Calculated properties

DFT (LDA) gives Ti2Pt2AlAs (Pmn2_1, no. 31) (remark: doubtful: the average over energy may be far from the value at the Fermi level itself, and can even change the other way) a density of states within about 0.4 eV of the Fermi energy of 0.583 states/eV per atom.
DFT-PBE gives a 2D form of BiAs2Sb3Se4Te5 (remark: doubtful: it includes the strain energy of another functional's geometry) a ΔE_mix vs. isostructural 2D Bi3Sb3Se4Te5 and 2D As3Sb3Se4Te5 of 5.698 meV per atom.
DFT-PBE predicts that S substituting for P (next to 6 Ti) in TiWCP (P-6m2) (1 in 8) has a density of states within about 0.4 eV of the Fermi energy of 0.397 states/eV per atom.
DFT-PBE predicts that the (100) D022 titanium trialuminide surface (I4/mmm, no. 139) (t_film = 9.6 Å) has a work function Φ of 4.33 eV.